Simulation summary

Compound  Symmetry  System  Theory  Remark  Result
CaZnCdTeO6  R3, rhombohedral  -  DFT-PBEsol  -  D_calc 5.877 g cm⁻³; mean NN distance 2.012 angstrom; lattice parameter along the a axis 5.521 angstrom; unit-cell edge length c 14.17 angstrom; average nearest-neighbor distance around Zn (CN = 3) 2.077 angstrom; average nearest-neighbor distance around Cd (CN = 3) 2.152 angstrom
MnPt3Cu  Cmcm  -  SevenNet-0 (machine-learned potential)  not the ground state  heat of formation -0.2 eV per atom
beta-mercury  -  neutral C interstitial (C_i), 32-atom supercell  DFT (r2SCAN)  doubtful: it relaxed to a cell whose proportions differ from the given one's by over 8%  density of states within about 0.4 eV of the Fermi energy 0.243 states/eV per atom
Zn2Hg3Se2Te3  Cm, monoclinic  -  MACE-MPA-0 (machine-learned potential)  -  heat of formation -0.3 eV per atom
fluorite-type nickel disilicide  -  Pt-for-Si substitution (Pt_Si), 1 of 32 replaced  hybrid DFT (HSE06)  doubtful  density of states within about 0.4 eV of the Fermi energy 0.205 states/eV per atom
thulium  -  (001)-cut slab, with a thickness of about 8 Å  DFT-PBEsol  doubtful  work function φ 2.7 eV
MnFe2Ni intermetallic  P3m1, trigonal  (11-20) facet, 4.9 Å thick  r2SCAN+rVV10  -  work function φ 4.1 eV
TiTa  Cmmm  (100) surface, 4.6 Å film  HSE12  -  calculated energy band gap 0.0 eV
PtPdCu2 intermetallic  Fm-3m, cubic  (110) facet, 4.2 Å thick  HISS+SOC  -  density of states within about 0.2 eV of the Fermi energy 0.367 states/eV per atom
indium gallium aluminum phosphide InGaAl5P7  R3m, rhombohedral  neutral Al vacancy defect (Vac_Al) (site 4 of 5), 42-atom supercell  BEEF-vdW  -  maximum atom-resolved spin moment 0.245 Bohr magnetons
HfPd5In4 intermetallic  P4/mmm, tetragonal  -  DFT-PBEsol  -  C33 164.1 GPa; C44 47.78 GPa; Poisson's ratio (Hill) 0.378; polycrystalline longitudinal elastic wave velocity vl 4.048 km s⁻¹; shear sound speed (polycrystalline) 1.795 km s⁻¹; Debye temperature from elastic constants 232.8 K
Ca2PF(010) surface  Pmmn, orthorhombic  8.5 Å thick  DFT (r2SCAN)  -  calculated direct gap Eg,dir 0.585 eV
MgHgS2  Cm  (010) surface, 10.3 Å film  sX-LDA  -  electron affinity (EA) 4.4 eV
Mo3VS6Se2  Cm  neutral V interstitial, 24-atom cell  OFR2  doubtful: the cells may differ in a second way, such as a distortion that only some of them made, so their differences needn't come from the stated change  density of states within about 0.4 eV of the Fermi energy 0.282 states/eV per atom
LaGeI  P-3m1  neutral Ge vacancy, 24-atom cell  r2SCAN+D3(BJ)  doubtful  density of states within about 0.4 eV of the Fermi energy 0.309 states/eV per atom
černýite (copper cadmium tin sulfide)  -  -  HISS  -  calculated E_gap (HOMO-LUMO) 1.480 eV
nickel silver selenide NiAgSe3  -  (010)-cut slab, with a thickness of about 12 Å, orientation given in the ordered crystal's own axes  DFT-PBEsol  -  density of states within about 0.2 eV of the Fermi energy 0.662 states/eV per atom
niobium aluminum carbide Nb3Al2C  P4132, cubic  (001) facet, 3.5 Å thick  DFT (LDA)  doubtful  work function φ 4.1 eV
calcium nickel silver germanide CaNiAgGe  P4/nmm, tetragonal  (100) facet, 7.9 Å thick  DFT-PBEsol  -  work function φ 3.1 eV
MgHg2S3  Imm2  (010) surface, 6.1 Å film  DFT (r2SCAN)  -  E_vac − E_VBM 6.2 eV
Hf2TaNb3C6  P-3m1  neutral Ta-on-Hf antisite, 36-atom cell, from the pure elements  PET-OMat-S (machine-learned potential)  -  formation energy 0.9 eV
sodium aluminum gallium fluoride Na4AlGaF10  C2/m, monoclinic  -  N12-SX  doubtful: it includes the strain energy of another functional's geometry  mixing enthalpy with respect to Immm Na2AlF5 and Immm Na2GaF5 0.619 meV per atom
WCo5 intermetallic  P-62m, hexagonal  (10-10) facet, 7.5 Å thick  hybrid DFT (HSE06)  doubtful: the cells may be in different spin or electronic states, so their differences needn't come from the stated change  density of states within about 0.2 eV of the Fermi energy 0.383 states/eV per atom; degree of spin polarisation around EF 20.26 %; maximum atom-resolved spin moment 2.032 Bohr magnetons
potassium sodium niobium oxide K3NaNb4O12  Im-3m, cubic  -  DFT (r2SCAN)  doubtful  effective mass of electrons 0.41 m_0
Cu4ZnAl  C2/m  -  hybrid DFT (HSE06)  -  calculated energy band gap 0.0 eV
Sn3Pt2S8Se2  P3m1, trigonal  -  HSE06+D3(BJ)  -  calculated largest gap near EF 0.951 eV; calculated E_gap (HOMO-LUMO) 0.951 eV
Sn4PSe3(100) surface  I4/mmm, tetragonal  8.7 Å thick  PET-MAD-S 1.6 (machine-learned potential)  -  E_surf 0.3 J/m²
strontium calcium magnesium phosphide SrCaMgP2  -  (110)-cut slab, about 8 Å thick, orientation given in the ordered crystal's axes, with cadmium in place of the outermost calcium  MGGAC  -  calculated energy band gap 1.6 eV
CsAlSe2  Ama2  (110) surface, 13.8 Å film  r2SCAN+D4  -  electron affinity (EA) 2.3 eV
Al8P6AsSb  Amm2  neutral As-on-P antisite (site 3 of 3), 32-atom cell  hybrid DFT (HSE06)  -  calculated largest gap near EF 1.524 eV; calculated E_gap (HOMO-LUMO) 1.524 eV
PdNi2Sn4  C2/m  -  hybrid DFT (HSE06)  -  calculated energy band gap 0.0 eV
MnRh2Ga intermetallic  Fm-3m, cubic  (110) facet, 4.2 Å thick  DFT-PBEsol  doubtful  density of states within about 0.2 eV of the Fermi energy 1.040 states/eV per atom